{"formula": "C7H16AgB11N4", "sg": "P-1, triclinic", "xc": "r2SCAN+rVV10", "formation energy [eV/atom]": -0.01}
{"formula": "lanthanum indium germanide La4InGe2", "sg": "I-42d, tetragonal", "xc": "DFT-r2SCAN", "colour CIELAB (L*)": 75, "colour CIELAB (a*)": 0.00, "colour CIELAB (b*)": 4, "colour CIELAB (C*)": 4}